When a sheet of W₃Se₅S is calculated with r2SCAN (remark: doubtful: it includes the strain energy of another functional's geometry), the ΔE_mix vs. isostructural 2D WSe₂ and 2D WS₂ is 0.584 meV/atom.

We ran LDA on a sheet of WSeS (remark: doubtful: the cell and its end members may not have kept one structure) and found that its ΔE_mix vs. isostructural 2D WSe₂ and 2D WS₂ is -1.606 meV/atom.